[r2SCAN+rVV10] monoclinic BaAu2GeSe2S2 [C2, No. 5]: atomic volume = 26 Å^3/atom